Computed values

Crystal	Symmetry	Functional	Conduction-band effective mass [m₀]
C₁₇H₁₃F₃O₂S	P1̄, #2	r2SCAN+rVV10	3.20
MgNa₂I₂Br₂	Cmmm, #65	r2SCAN+rVV10	0.51
DyNaTe₂	R3̄m, #166	r2SCAN+rVV10	0.45
scandium(III) selenite	P6₃/m, #176	DFT (r2SCAN)	1.30
Al₂MgTe₄	R3̄m, #166	r2SCAN+rVV10	0.34
AgYCl₄	P2/m, #10	r2SCAN+rVV10	1.40
IrGd₆Cl₁₀	P1̄, #2	r2SCAN+rVV10	11.00
SnHgAg₂S₄	I4̄2m, #121	r2SCAN+rVV10	0.09
CrBi₂Tl₃S₆	C2/m, #12	r2SCAN+rVV10	0.81
Tl₆SBr₄	P4/mnc, #128	r2SCAN+rVV10	0.36
C12H16K2MgN12O16	C2/m	r2SCAN+rVV10	3.30
ULi₆KO₆	R3̄m, #166	r2SCAN+U	4.90